Relaxed structures from a DFT study of Cl on C's site at the C core of the basal 30° Shockley partial in SiC (P63mc)

They can include metastable forms and reference structures, such as a clean host or a free molecule. Learned potentials proposed many of the starting structures, and made any amorphous part.

The defect in the dipole's cell (C447ClSi448, charge +2, net moment 1 μB), relaxed in r2SCAN:
896
Lattice="19.1785 -20.1684 -0.681 18.2296 20.1684 0.7312 0 0 12.3107" pbc="T T T"
Si 20.825 -2.2 0.128
C 15.393 -0.333 0.076
Si 11.832 0.294 0.071
C 17.266 -17.957 0.194
Si 20.825 -17.33 0.2
C 20.9 -5.353 0.239
Si 19.112 -4.73 0.224
C 19.056 -2.834 0.152
C 24.434 -2.8 0.182
Si 15.497 -2.225 0.184
Si 26.211 -2.137 0.195
C 15.55 -15.434 0.286
C 20.884 -15.441 0.252
Si 19.108 -14.808 0.261
C 19.14 -12.913 0.291
C 24.498 -12.922 0.316
Si 15.584 -12.29 0.323
Si 20.923 -12.287 0.292
C 15.593 -10.404 0.322
C 20.932 -10.397 0.302
Si 17.37 -9.774 0.3
Si 22.714 -9.76 0.324
C 17.363 -7.879 0.281
C 22.707 -7.86 0.316
Si 15.586 -7.265 0.296
Si 20.921 -7.244 0.282
C 15.564 -5.374 0.266
Si 13.79 -4.758 0.309
Si 24.476 -4.695 0.276
C 13.734 -2.856 0.258
C 13.805 -12.903 0.363
C 10.257 -10.389 0.425
C 26.287 -10.401 0.385
Si 12.038 -9.779 0.374
C 12.034 -7.892 0.353
Si 10.254 -7.294 0.419
Si 26.285 -7.209 0.392
C 10.249 -5.41 0.43
C 26.282 -5.299 0.358
Si 10.226 -2.332 0.443
C 10.234 -0.505 0.392
Si 28.07 -9.764 0.452
C 28.067 -7.855 0.477
Si 8.47 -4.797 0.511
Si 29.894 -4.698 0.543
C 31.672 -5.35 0.597
C 8.473 -2.915 0.564
C 29.939 -2.801 0.603
C 3.22 -2.844 0.67
Si 4.993 -2.225 0.662
Si 31.751 -2.191 0.69
C 5.077 -0.328 0.763
C 31.878 -0.297 0.838
Si 3.315 0.315 0.783
Si 8.638 0.283 0.776
Si 35.414 0.321 0.84
Si 30.141 0.344 0.91
C 3.421 2.203 0.881
C 8.823 2.143 1.021
C 30.201 2.243 1.025
Si 7.031 2.811 0.96
Si 33.735 2.845 0.962
C 7.081 4.696 1.003
Si 5.293 5.349 0.971
Si 7.108 7.867 1.044
Si 28.48 2.971 1.141
Si 10.698 5.305 1.13
Si 32.015 5.373 1.069
C 10.689 7.213 1.126
C 28.49 4.828 1.162
Si 26.71 5.42 1.239
C 26.708 7.299 1.231
Si 12.473 7.86 1.207
Si 28.488 7.902 1.171
C 12.464 9.756 1.216
Si 24.924 10.394 1.228
C 24.927 12.279 1.225
Si 12.472 12.925 1.249
C 25 2.253 1.313
C 12.497 4.685 1.258
C 23.183 4.754 1.32
Si 16.083 5.354 1.325
Si 21.407 5.373 1.34
C 16.053 7.247 1.282
C 21.384 7.265 1.308
Si 17.83 7.878 1.303
Si 23.154 7.895 1.283
C 17.818 9.766 1.292
C 23.149 9.777 1.266
Si 14.249 10.393 1.262
Si 19.596 10.399 1.292
C 14.252 12.292 1.283
C 19.602 12.293 1.301
Si 17.825 12.915 1.309
Si 23.154 12.905 1.272
C 17.851 14.805 1.342
C 23.172 14.793 1.305
Si 16.077 15.439 1.34
Si 21.403 15.43 1.341
Si 25.077 0.353 1.435
C 14.341 2.189 1.416
C 19.709 2.216 1.423
Si 12.527 2.794 1.358
Si 17.925 2.84 1.422
Si 23.227 2.865 1.369
C 17.868 4.727 1.354
C 16.13 17.334 1.402
Si 17.916 17.964 1.421
C 23.346 -0.297 1.522
Si 19.815 0.321 1.528
C 17.997 19.859 1.5
C 18.062 -0.323 1.564
Si 14.472 0.301 1.597
C 19.927 -17.959 1.724
Si 18.16 -17.328 1.741
C 16.396 -2.848 1.72
C 21.734 -2.823 1.689
Si 18.158 -2.212 1.677
Si 23.506 -2.181 1.686
C 12.694 -0.358 1.688
C 18.213 -15.439 1.795
Si 16.443 -14.806 1.824
Si 21.784 -14.81 1.801
C 21.816 -12.913 1.83
Si 18.25 -12.29 1.834
C 18.26 -10.402 1.838
Si 20.039 -9.768 1.837
C 14.699 -7.885 1.843
C 20.032 -7.872 1.822
Si 18.252 -7.255 1.813
C 18.229 -5.366 1.775
C 23.584 -5.334 1.817
Si 16.45 -4.743 1.786
Si 21.787 -4.718 1.771
C 27.207 -2.721 1.815
Si 12.84 -2.244 1.807
C 16.47 -12.913 1.853
Si 12.924 -12.279 1.912
Si 23.602 -12.288 1.853
C 12.929 -10.398 1.904
C 23.609 -10.394 1.869
Si 14.705 -9.777 1.865
Si 25.393 -9.756 1.915
C 25.389 -7.847 1.92
Si 12.921 -7.279 1.881
Si 23.599 -7.229 1.86
C 12.905 -5.391 1.863
Si 27.192 -4.653 1.903
Si 9.363 -9.781 1.973
C 9.361 -7.9 1.96
Si 7.585 -7.285 2.026
Si 28.965 -7.221 2.034
Si 11.128 -4.788 1.962
C 11.093 -2.886 1.986
C 7.593 -5.406 2.053
C 28.975 -5.317 2.051
Si 5.829 -4.756 2.113
Si 7.637 -2.258 2.149
Si 29.051 -2.159 2.144
Si 32.579 -4.721 2.16
C 5.863 -2.86 2.178
C 32.63 -2.825 2.228
Si 2.34 -2.209 2.222
Si 34.427 -2.201 2.268
C 7.745 -0.361 2.273
C 2.416 -0.313 2.299
Si 0.658 0.32 2.32
Si 5.981 0.298 2.318
Si 27.636 0.55 2.347
C 34.517 -0.306 2.367
Si 32.758 0.329 2.403
Si 4.327 2.83 2.441
C 29.274 -0.293 2.455
C 6.108 2.183 2.46
C 32.843 2.22 2.496
C 4.387 4.718 2.493
Si 9.777 2.744 2.64
Si 31.09 2.861 2.566
C 9.79 4.652 2.635
C 31.124 4.751 2.614
Si 7.996 5.32 2.568
C 8.006 7.225 2.588
C 27.62 2.37 2.704
Si 29.369 5.417 2.693
C 29.376 7.296 2.702
Si 9.791 7.856 2.656
C 9.787 9.757 2.681
Si 11.569 10.397 2.746
Si 25.853 2.918 2.823
C 25.828 4.792 2.796
Si 13.4 5.336 2.798
Si 24.055 5.396 2.843
C 13.376 7.233 2.76
C 18.722 7.256 2.848
C 24.043 7.282 2.82
Si 15.156 7.87 2.809
Si 20.495 7.885 2.845
Si 25.817 7.9 2.776
C 15.144 9.76 2.806
C 20.485 9.771 2.829
C 25.815 9.777 2.758
Si 16.926 10.396 2.829
Si 22.261 10.401 2.81
C 11.569 12.301 2.773
C 16.931 12.292 2.843
C 22.266 12.291 2.812
Si 15.151 12.917 2.831
Si 20.492 12.914 2.841
C 11.603 2.133 2.891
C 22.359 2.23 2.926
Si 15.249 2.829 2.943
Si 20.583 2.849 2.947
C 15.193 4.715 2.863
C 20.529 4.737 2.89
Si 18.751 5.363 2.886
C 15.177 14.808 2.863
C 20.514 14.802 2.873
Si 18.744 15.436 2.89
C 18.792 17.33 2.949
C 26.055 -0.247 2.988
Si 22.453 0.336 3.041
C 17.043 2.206 2.969
C 15.419 -0.337 3.119
C 20.706 -0.312 3.084
Si 17.166 0.312 3.08
C 19.056 -2.836 3.229
Si 15.507 -2.226 3.249
Si 20.823 -2.199 3.207
C 17.266 -17.956 3.271
Si 20.824 -17.329 3.277
C 20.883 -15.44 3.33
Si 19.107 -14.807 3.339
C 15.571 -5.381 3.34
C 20.9 -5.354 3.317
Si 19.113 -4.731 3.302
C 13.756 -2.874 3.324
C 24.45 -2.787 3.259
Si 26.238 -2.117 3.279
Si 11.792 0.251 3.276
C 15.551 -15.434 3.362
C 13.806 -12.904 3.44
C 19.139 -12.913 3.368
C 24.498 -12.921 3.394
Si 15.585 -12.291 3.4
Si 20.922 -12.287 3.37
C 15.594 -10.406 3.398
C 20.932 -10.397 3.38
Si 12.038 -9.783 3.449
Si 17.371 -9.775 3.377
Si 22.714 -9.761 3.402
C 12.034 -7.898 3.43
C 17.366 -7.881 3.358
C 22.707 -7.862 3.394
Si 15.59 -7.268 3.372
Si 20.922 -7.245 3.36
C 26.284 -5.299 3.434
Si 13.796 -4.768 3.378
Si 24.482 -4.689 3.353
C 10.256 -10.392 3.503
C 26.288 -10.402 3.463
Si 28.07 -9.764 3.529
Si 10.252 -7.304 3.486
Si 26.286 -7.209 3.469
C 10.245 -5.432 3.495
C 28.067 -7.855 3.554
Si 8.475 -4.8 3.59
Si 29.893 -4.699 3.626
Si 10.231 -2.329 3.604
C 31.672 -5.35 3.676
C 8.474 -2.921 3.658
C 3.211 -2.845 3.745
C 29.935 -2.803 3.693
Si 4.982 -2.222 3.733
Si 31.746 -2.187 3.775
C 5.054 -0.326 3.818
Si 3.305 0.316 3.849
C 31.859 -0.293 3.934
Si 8.579 0.264 3.877
Si 35.415 0.322 3.917
Si 30.101 0.352 4.005
C 3.417 2.205 3.957
Si 7.025 2.811 4.035
Si 33.735 2.846 4.039
Si 5.292 5.349 4.047
C 8.807 2.139 4.102
C 30.204 2.241 4.109
C 7.078 4.698 4.082
Si 32.016 5.373 4.146
Si 7.108 7.866 4.121
C 10.215 -0.512 4.156
Si 28.474 2.927 4.228
C 28.486 4.804 4.244
Si 10.702 5.306 4.201
C 10.691 7.215 4.203
Si 28.487 7.902 4.249
C 12.505 4.69 4.327
Si 26.712 5.413 4.318
C 26.709 7.294 4.308
Si 12.474 7.86 4.282
C 12.465 9.756 4.293
C 23.148 9.776 4.343
Si 14.249 10.393 4.339
Si 24.924 10.395 4.305
C 24.926 12.28 4.301
Si 12.471 12.925 4.326
Si 23.154 12.904 4.348
C 24.999 2.262 4.388
Si 12.546 2.803 4.414
Si 23.227 2.866 4.444
C 17.868 4.727 4.432
C 23.183 4.754 4.397
Si 16.084 5.354 4.4
Si 21.407 5.374 4.417
C 16.053 7.247 4.359
C 21.384 7.265 4.385
Si 17.83 7.878 4.38
Si 23.154 7.895 4.36
C 17.818 9.766 4.37
Si 19.596 10.399 4.37
C 14.253 12.292 4.36
C 19.602 12.292 4.379
Si 17.825 12.915 4.387
C 17.85 14.805 4.419
C 23.17 14.79 4.379
Si 16.077 15.438 4.418
Si 21.402 15.429 4.417
Si 25.116 0.37 4.496
C 14.363 2.191 4.486
C 19.711 2.216 4.501
Si 17.928 2.839 4.497
C 16.129 17.333 4.479
Si 17.915 17.964 4.498
C 18.061 -0.322 4.64
C 23.365 -0.288 4.583
Si 14.552 0.298 4.641
Si 19.814 0.321 4.605
C 17.996 19.859 4.577
C 12.857 -0.372 4.724
C 19.925 -17.959 4.802
Si 18.158 -17.328 4.819
Si 21.789 -4.716 4.848
C 16.398 -2.849 4.797
C 21.737 -2.82 4.765
Si 18.159 -2.211 4.754
Si 23.51 -2.173 4.758
C 18.212 -15.439 4.872
Si 16.442 -14.806 4.902
Si 21.782 -14.807 4.878
C 16.469 -12.913 4.932
C 21.816 -12.912 4.908
Si 18.25 -12.29 4.912
Si 23.603 -12.29 4.93
C 18.26 -10.402 4.916
C 23.61 -10.395 4.948
Si 14.71 -9.784 4.942
Si 20.04 -9.768 4.915
C 14.709 -7.898 4.921
C 20.033 -7.872 4.9
Si 18.253 -7.256 4.891
Si 23.6 -7.229 4.936
C 12.934 -5.427 4.936
C 18.231 -5.367 4.853
C 23.585 -5.334 4.892
Si 16.451 -4.745 4.861
C 27.198 -2.731 4.896
Si 12.884 -2.269 4.866
Si 12.924 -12.279 4.989
C 12.93 -10.4 4.981
Si 25.393 -9.757 4.992
C 9.36 -7.903 5.037
C 25.389 -7.847 4.997
Si 12.936 -7.299 4.955
Si 11.161 -4.854 5.008
Si 27.189 -4.657 4.981
C 11.174 -3.02 5.017
Si 9.363 -9.783 5.05
Si 7.585 -7.287 5.102
Si 28.965 -7.223 5.112
C 7.588 -5.407 5.13
C 28.973 -5.321 5.13
Si 5.822 -4.76 5.187
Si 32.581 -4.722 5.237
Si 7.594 -2.255 5.209
Si 29.022 -2.147 5.223
C 5.839 -2.87 5.252
C 32.635 -2.828 5.304
Si 2.338 -2.209 5.299
Si 34.43 -2.201 5.345
C 7.603 -0.36 5.326
C 2.415 -0.313 5.377
C 34.525 -0.306 5.443
Si 0.656 0.32 5.398
Si 5.91 0.305 5.381
C 29.162 -0.262 5.515
Si 32.771 0.331 5.472
C 6.093 2.188 5.537
Si 4.32 2.837 5.517
C 32.846 2.221 5.574
Si 31.094 2.863 5.64
C 4.384 4.722 5.57
Si 8 5.317 5.64
Si 9.8 2.747 5.69
C 9.798 4.653 5.708
C 31.126 4.752 5.691
C 8.008 7.223 5.665
Si 9.792 7.855 5.732
C 27.591 2.373 5.777
Si 29.371 5.419 5.763
C 13.376 7.234 5.837
C 29.377 7.297 5.777
C 9.787 9.756 5.758
C 25.814 9.776 5.835
Si 11.569 10.396 5.823
C 10.252 -0.521 5.932
C 11.646 2.159 5.949
Si 25.838 2.928 5.898
C 15.195 4.717 5.941
C 25.822 4.798 5.876
Si 13.403 5.339 5.871
Si 24.052 5.399 5.921
C 18.722 7.256 5.926
C 24.041 7.284 5.897
Si 15.157 7.871 5.886
Si 20.495 7.884 5.922
Si 25.816 7.899 5.853
C 15.144 9.761 5.884
C 20.485 9.771 5.907
Si 16.926 10.396 5.906
Si 22.26 10.4 5.887
C 11.569 12.301 5.85
C 16.931 12.291 5.921
C 22.266 12.291 5.89
Si 15.152 12.916 5.909
Si 20.491 12.913 5.918
C 15.178 14.807 5.941
C 25.949 -0.284 6.045
C 17.048 2.207 6.048
C 22.363 2.23 6.005
Si 15.257 2.832 6.013
Si 20.585 2.848 6.026
C 20.53 4.736 5.968
Si 18.751 5.363 5.964
C 20.513 14.801 5.95
Si 18.743 15.436 5.968
C 18.79 17.33 6.027
Si 22.464 0.336 6.111
Si 27.591 0.554 6.14
C 15.439 -0.338 6.202
C 20.712 -0.311 6.161
Si 11.889 0.276 6.159
Si 17.18 0.313 6.165
C 17.266 -17.956 6.35
C 19.057 -2.834 6.308
C 24.433 -2.8 6.338
Si 15.518 -2.228 6.329
Si 20.825 -2.199 6.284
Si 20.821 -17.328 6.354
C 15.55 -15.434 6.441
C 20.882 -15.44 6.407
Si 19.107 -14.807 6.416
C 19.139 -12.912 6.446
Si 20.922 -12.287 6.447
C 17.367 -7.882 6.436
Si 15.592 -7.27 6.448
Si 20.922 -7.244 6.437
C 15.575 -5.381 6.418
C 20.9 -5.353 6.394
Si 13.803 -4.773 6.449
Si 19.113 -4.731 6.38
Si 24.475 -4.695 6.432
C 13.765 -2.875 6.409
Si 26.21 -2.137 6.351
C 13.805 -12.904 6.519
C 24.501 -12.925 6.471
Si 15.585 -12.292 6.479
C 15.595 -10.407 6.478
C 20.932 -10.397 6.458
C 26.288 -10.403 6.541
Si 12.039 -9.784 6.527
Si 17.372 -9.776 6.456
Si 22.714 -9.76 6.479
C 12.036 -7.9 6.507
C 22.708 -7.86 6.472
Si 26.285 -7.209 6.547
C 26.281 -5.299 6.513
Si 10.255 -2.34 6.476
C 10.256 -10.391 6.582
Si 28.07 -9.764 6.607
C 28.067 -7.855 6.633
Si 10.252 -7.31 6.562
C 10.246 -5.437 6.559
Si 8.477 -4.796 6.652
Si 29.894 -4.698 6.699
C 8.489 -2.905 6.705
C 31.672 -5.35 6.753
C 3.209 -2.847 6.826
C 29.939 -2.801 6.759
Si 4.976 -2.225 6.808
Si 31.751 -2.191 6.846
Si 8.649 0.251 6.759
C 5.035 -0.329 6.901
Si 3.292 0.316 6.933
C 31.879 -0.297 6.993
Si 35.414 0.322 6.997
C 3.414 2.205 7.035
Si 30.141 0.344 7.065
Si 7.037 2.794 7.099
Si 33.735 2.845 7.118
Si 5.296 5.344 7.123
C 8.849 2.11 7.155
C 30.201 2.243 7.18
C 7.088 4.685 7.157
Si 32.015 5.373 7.225
Si 7.11 7.865 7.197
Si 28.48 2.971 7.297
C 28.49 4.828 7.318
Si 10.703 5.307 7.276
C 10.691 7.213 7.282
Si 28.487 7.9 7.327
C 12.508 4.699 7.406
Si 26.71 5.419 7.395
C 16.053 7.248 7.437
C 26.708 7.298 7.386
Si 12.475 7.86 7.36
Si 23.153 7.895 7.439
C 12.465 9.755 7.371
C 17.818 9.766 7.448
C 23.148 9.776 7.421
Si 14.249 10.393 7.417
Si 19.596 10.399 7.448
Si 24.924 10.393 7.382
C 14.253 12.292 7.438
C 24.925 12.277 7.378
Si 12.472 12.925 7.404
Si 23.152 12.903 7.426
C 24.999 2.253 7.469
Si 12.559 2.823 7.471
Si 23.226 2.865 7.525
C 17.868 4.727 7.511
C 23.183 4.753 7.476
Si 16.084 5.355 7.479
Si 21.407 5.373 7.496
C 21.384 7.265 7.464
Si 17.83 7.878 7.458
C 19.602 12.293 7.457
Si 17.825 12.915 7.465
C 17.85 14.805 7.497
C 23.167 14.789 7.457
Si 16.077 15.439 7.496
Si 21.399 15.428 7.494
Si 25.077 0.353 7.591
C 14.364 2.192 7.561
C 19.71 2.216 7.58
Si 17.928 2.84 7.576
C 16.129 17.334 7.558
Si 17.915 17.964 7.577
C 18.065 -0.321 7.724
C 23.345 -0.297 7.679
Si 14.549 0.302 7.697
Si 19.817 0.322 7.686
C 17.997 19.859 7.658
C 21.733 -2.822 7.846
Si 18.162 -2.211 7.835
Si 23.505 -2.181 7.842
C 12.781 -0.361 7.758
C 19.926 -17.958 7.881
Si 18.159 -17.328 7.897
C 18.23 -5.366 7.931
Si 16.451 -4.744 7.941
Si 21.786 -4.718 7.927
C 16.399 -2.847 7.879
Si 12.878 -2.263 7.935
C 18.212 -15.439 7.95
Si 16.443 -14.806 7.98
Si 21.783 -14.809 7.955
C 16.47 -12.913 8.01
C 21.817 -12.913 7.985
Si 18.25 -12.29 7.99
Si 23.603 -12.289 8.007
C 18.261 -10.402 7.994
C 23.61 -10.395 8.024
Si 14.708 -9.781 8.02
Si 20.04 -9.768 7.993
C 14.705 -7.89 7.998
C 20.033 -7.872 7.978
Si 12.93 -7.291 8.031
Si 18.253 -7.255 7.969
Si 23.599 -7.229 8.015
C 12.924 -5.407 8.01
C 23.584 -5.334 7.973
Si 11.158 -4.833 8.044
C 11.126 -2.924 8.043
C 27.207 -2.721 7.97
Si 12.924 -12.278 8.069
C 12.929 -10.397 8.061
Si 9.364 -9.779 8.13
Si 25.393 -9.757 8.069
C 9.363 -7.893 8.118
C 25.388 -7.847 8.075
Si 27.192 -4.653 8.058
Si 7.582 -7.291 8.175
Si 28.965 -7.222 8.189
C 7.587 -5.409 8.196
C 28.975 -5.317 8.206
Si 5.821 -4.759 8.26
Si 32.579 -4.721 8.316
C 5.86 -2.861 8.323
Si 7.625 -2.262 8.265
Si 29.051 -2.159 8.299
C 32.63 -2.825 8.384
Si 2.339 -2.209 8.378
Si 34.427 -2.201 8.424
C 7.719 -0.354 8.356
Si 5.94 0.296 8.421
C 2.416 -0.313 8.462
C 34.517 -0.306 8.524
Si 0.657 0.32 8.479
Si 27.636 0.55 8.502
C 29.274 -0.293 8.61
Si 32.758 0.33 8.559
C 6.108 2.18 8.607
Si 4.32 2.832 8.591
C 4.388 4.718 8.646
C 32.843 2.22 8.652
Si 31.09 2.861 8.722
Si 8 5.317 8.714
C 8.009 7.222 8.742
Si 9.786 2.74 8.756
C 9.799 4.642 8.784
C 31.124 4.751 8.77
Si 29.369 5.417 8.849
Si 9.793 7.856 8.81
C 9.787 9.756 8.836
C 27.62 2.37 8.86
C 13.376 7.236 8.916
C 29.376 7.296 8.858
Si 25.818 7.901 8.931
C 25.815 9.779 8.914
Si 11.57 10.396 8.901
C 11.569 12.301 8.928
C 11.658 2.175 9.032
Si 25.853 2.918 8.979
C 15.193 4.716 9.02
C 20.528 4.737 9.047
C 25.828 4.792 8.952
Si 13.403 5.343 8.953
Si 18.749 5.363 9.043
Si 24.055 5.397 8.999
C 18.721 7.256 9.004
C 24.043 7.283 8.975
Si 15.158 7.872 8.965
Si 20.495 7.885 9
C 15.144 9.761 8.962
C 20.485 9.771 8.985
Si 16.926 10.396 8.984
Si 22.26 10.4 8.965
C 16.931 12.292 8.999
C 22.266 12.291 8.968
Si 15.151 12.917 8.987
Si 20.491 12.913 8.997
C 15.177 14.808 9.019
C 20.514 14.801 9.029
Si 18.743 15.435 9.046
C 26.055 -0.247 9.144
C 17.043 2.206 9.127
C 22.358 2.23 9.083
Si 15.254 2.833 9.097
Si 20.582 2.849 9.105
C 18.791 17.33 9.106
C 20.703 -0.311 9.244
Si 17.166 0.313 9.243
Si 22.452 0.336 9.199
C 15.407 -0.332 9.283
Si 12.177 0.413 9.276
C 17.266 -17.956 9.427
Si 20.825 -17.33 9.432
C 19.054 -2.834 9.389
C 24.45 -2.787 9.414
Si 15.508 -2.225 9.407
Si 20.822 -2.199 9.364
Si 26.238 -2.117 9.434
C 15.551 -15.434 9.518
C 20.884 -15.441 9.484
Si 19.108 -14.808 9.494
C 19.14 -12.913 9.524
C 24.498 -12.92 9.549
Si 20.923 -12.287 9.525
C 20.932 -10.397 9.535
Si 17.371 -9.774 9.533
C 17.365 -7.88 9.514
C 22.707 -7.862 9.55
Si 15.589 -7.267 9.527
Si 20.921 -7.244 9.516
C 15.567 -5.377 9.497
C 20.899 -5.353 9.474
Si 13.794 -4.769 9.533
Si 19.111 -4.73 9.459
Si 24.482 -4.689 9.509
C 13.746 -2.867 9.481
Cl 10.242 -0.504 9.482
C 13.806 -12.903 9.596
Si 15.585 -12.291 9.556
C 15.594 -10.405 9.555
C 26.288 -10.402 9.618
Si 12.037 -9.778 9.606
Si 22.713 -9.761 9.557
C 12.034 -7.887 9.585
Si 10.256 -7.29 9.64
Si 26.286 -7.209 9.624
C 10.254 -5.376 9.643
C 26.284 -5.299 9.589
Si 10.25 -2.747 9.644
C 10.257 -10.387 9.66
Si 28.07 -9.764 9.684
C 28.067 -7.855 9.71
Si 8.438 -4.83 9.737
C 31.671 -5.35 9.831
Si 29.893 -4.699 9.781
C 8.458 -2.929 9.79
C 29.935 -2.803 9.849
C 3.218 -2.843 9.901
Si 4.991 -2.224 9.886
Si 31.746 -2.187 9.931
C 5.083 -0.326 9.975
Si 3.315 0.315 10.008
Si 8.316 0.395 9.978
C 31.858 -0.293 10.089
Si 35.416 0.322 10.074
C 3.422 2.203 10.112
Si 30.101 0.352 10.161
C 8.818 2.147 10.239
Si 7 2.839 10.184
Si 33.735 2.846 10.195
C 7.08 4.706 10.234
Si 5.287 5.354 10.201
C 30.204 2.241 10.265
Si 32.016 5.373 10.302
Si 7.109 7.866 10.275
Si 28.474 2.928 10.383
C 28.486 4.804 10.399
Si 10.699 5.307 10.359
C 10.689 7.213 10.358
Si 12.474 7.859 10.44
Si 28.487 7.904 10.405
C 12.464 9.755 10.449
C 24.999 2.262 10.543
C 12.504 4.706 10.488
Si 26.712 5.414 10.473
C 16.052 7.247 10.516
C 21.384 7.266 10.541
C 26.71 7.296 10.464
Si 17.83 7.878 10.536
Si 23.154 7.895 10.516
C 17.818 9.766 10.525
C 23.149 9.777 10.498
Si 14.249 10.393 10.495
Si 19.596 10.399 10.526
Si 24.924 10.395 10.46
C 14.252 12.292 10.516
C 19.602 12.293 10.535
C 24.927 12.281 10.456
Si 12.471 12.925 10.482
Si 17.825 12.915 10.543
Si 23.153 12.904 10.503
C 23.172 14.793 10.534
C 14.355 2.192 10.643
Si 12.551 2.838 10.599
Si 23.227 2.867 10.6
C 17.866 4.726 10.589
C 23.183 4.755 10.553
Si 16.081 5.354 10.559
Si 21.407 5.374 10.573
C 17.851 14.805 10.575
Si 16.078 15.438 10.574
Si 21.402 15.429 10.572
C 16.13 17.334 10.635
C 23.366 -0.288 10.739
Si 25.116 0.37 10.651
C 19.706 2.216 10.659
Si 17.923 2.839 10.657
Si 17.916 17.964 10.655
C 17.998 19.859 10.736
C 18.048 -0.321 10.805
Si 14.544 0.301 10.826
Si 19.807 0.321 10.766
C 21.737 -2.82 10.921
Si 18.153 -2.211 10.914
Si 23.51 -2.173 10.914
C 12.787 -0.349 10.876
C 19.929 -17.96 10.958
Si 18.16 -17.329 10.975
C 18.213 -15.439 11.028
Si 21.782 -14.808 11.034
Si 18.25 -7.254 11.047
C 18.225 -5.364 11.009
C 23.585 -5.334 11.047
Si 16.445 -4.741 11.021
Si 21.789 -4.716 11.004
C 16.387 -2.843 10.959
Si 12.872 -2.254 11.019
Si 16.443 -14.806 11.058
C 16.47 -12.912 11.087
C 21.816 -12.913 11.063
Si 12.924 -12.277 11.145
Si 18.25 -12.29 11.068
Si 23.602 -12.288 11.087
C 12.929 -10.395 11.137
C 18.26 -10.401 11.072
C 23.61 -10.394 11.103
Si 14.708 -9.779 11.098
Si 20.039 -9.767 11.071
Si 25.393 -9.756 11.147
C 14.704 -7.89 11.076
C 20.031 -7.871 11.056
Si 12.931 -7.29 11.115
Si 23.599 -7.229 11.091
C 12.924 -5.407 11.096
Si 27.189 -4.657 11.136
C 27.198 -2.731 11.051
Si 9.366 -9.774 11.206
C 9.366 -7.883 11.193
C 25.389 -7.847 11.152
Si 11.16 -4.839 11.205
C 11.138 -2.949 11.196
Si 7.583 -7.29 11.26
Si 28.965 -7.223 11.267
C 7.586 -5.41 11.289
C 28.973 -5.321 11.285
Si 5.82 -4.759 11.345
Si 32.581 -4.722 11.393
C 5.857 -2.863 11.404
Si 7.619 -2.266 11.377
Si 29.022 -2.147 11.378
C 32.635 -2.828 11.459
Si 2.346 -2.209 11.456
Si 34.429 -2.201 11.5
C 7.698 -0.362 11.501
C 2.43 -0.313 11.536
C 34.524 -0.306 11.599
Si 0.664 0.319 11.555
Si 5.934 0.305 11.555
Si 32.77 0.331 11.627
C 29.161 -0.262 11.671
C 6.104 2.189 11.691
C 32.846 2.221 11.729
Si 4.32 2.836 11.673
C 4.386 4.721 11.725
Si 31.094 2.863 11.796
C 31.126 4.752 11.846
Si 7.996 5.323 11.802
C 8.007 7.225 11.821
C 27.591 2.374 11.933
Si 9.789 2.752 11.875
C 9.79 4.653 11.863
Si 29.371 5.42 11.918
C 29.377 7.298 11.932
Si 9.791 7.856 11.889
C 9.787 9.756 11.914
C 25.822 4.799 12.031
Si 13.399 5.34 12.041
C 13.375 7.234 11.996
Si 15.157 7.871 12.043
Si 25.818 7.903 12.008
C 15.144 9.76 12.04
C 25.817 9.782 11.991
Si 11.569 10.396 11.979
Si 22.261 10.401 12.043
C 11.569 12.301 12.006
C 22.267 12.292 12.046
C 11.624 2.164 12.104
Si 25.838 2.929 12.053
C 15.19 4.714 12.1
C 20.53 4.737 12.123
Si 18.751 5.363 12.12
Si 24.053 5.401 12.076
C 18.722 7.256 12.081
C 24.042 7.286 12.053
Si 20.495 7.885 12.078
C 20.486 9.771 12.063
Si 16.925 10.396 12.062
C 16.931 12.291 12.076
Si 15.151 12.916 12.064
Si 20.492 12.914 12.074
C 15.178 14.807 12.096
C 20.516 14.803 12.107
Si 18.745 15.436 12.124
C 25.949 -0.285 12.2
C 17.036 2.206 12.207
C 22.362 2.23 12.16
Si 15.245 2.829 12.187
Si 20.584 2.848 12.181
C 18.795 17.331 12.183
C 20.712 -0.312 12.316
Si 17.155 0.313 12.332
Si 22.463 0.336 12.266
Si 27.591 0.554 12.295
